1. clean Cu(100), recoil ejection of Cu from the surface, kick 50° from the outward normal at a random open azimuth to the Cu atom, which has 8 Cu-Cu bonds to the surface and is outermost, 1.01 nm² cell at 0 K, one trajectory after a recoil of 8.799 eV: r2SCAN molecular dynamics (remark: may be off, as the trajectory didn't conserve energy well) peak magnitude of the restoring force acting on the Cu recoil 1.56 eV/Å, copper height increase Δh at peak force 2.66 Å, angle between the flight direction and the surface normal as the Cu comes clear 71 deg, lateral translational energy of Cu upon detachment from the surface 3.30 eV, substrate kinetic energy as the copper atom escapes from the surface 0.32 eV, displacement of the most displaced slab atom as the copper atom clears the surface 0.46 Å